First-principles data

Calculations on MgRuPdIn [F-43m, no. 216] (-1.6% equibiaxial strain in (111)) with r²SCAN yield an atomic volume of 16 Å3/atom.

With SevenNet-l3i5+D3(BJ) (machine-learned potential), we obtain for RbScZnBr3Cl3 [P1] a bulk modulus of 17 GPa.

Calculations on Ga4AlP5 [I-4, no. 82] with r²SCAN yield a calculated density of 3.765 g/cc, an average distance from each atom to its closest neighbor of 2.362 Å, a lattice parameter a of 8.629 Å, a length of lattice vector c of 5.458 Å and a ⟨d⟩ from the P site to its 4 NNs of 2.363 Å.

Calculations on Mg2HgO3 [P-6m2, no. 187] with MACE-MPA-0 (machine-learned potential) yield a modulus of rigidity (Hill average) of 17.25 GPa, a Young's modulus E in the Hill approximation of 48.76 GPa, an elastic constant C11 of 114.3 GPa, an elastic constant C12 of 106.7 GPa, an elastic constant C13 of 71.30 GPa and an elastic constant C33 of 123.2 GPa.

Calculations on HgZn3Se3Te [P3m1, no. 156] with r²SCAN yield an atomic volume of 26 Å3/atom.

With MACE-MPA-0 (machine-learned potential), we obtain for Y2SiTe [C2/m] an atomic volume of 27 Å3/atom.

Calculations on Cd4HgS4Te [Imm2] (-1% biaxial strain in the (001) plane) with HSE06 yield a calculated min. direct gap of 1.048 eV, a total energy per atom referenced to zero strain of 0.856 meV per atom and a direction-averaged in-plane stress σip (positive for tension) of -0.503 GPa.

Calculations on lithium hydride (LiH) [R3m, no. 160] (-4.5% (0001) biaxial strain, out-of-plane dimension fixed) with PBEsol yield a static relative permittivity of 12. Experimentally, unstrained LiH (Fm-3m) has a static permittivity of 13.2 (298 K, lithium-6 isotope).

With HSE06, we obtain for LaRh2Zn3 [P6/mmm, no. 191] (-1% [1-100] uniaxial strain) a calculated Eg of 0.0 eV.

Calculations on LaSc2F3At6 [Cm] with MS2 (remark: doubtful: it includes the strain energy of another functional's geometry) yield a ΔHf of -2.2 eV atom⁻¹.

With PBEsol, we obtain for A15 Mo3Al [Pm-3n] (remark: without LO-TO splitting) a highest optical phonon frequency at Γ of 353 cm^-1.

With PBEsol, we obtain for NaGaGeSe4 [I-4, no. 82] a bulk modulus of 20 GPa.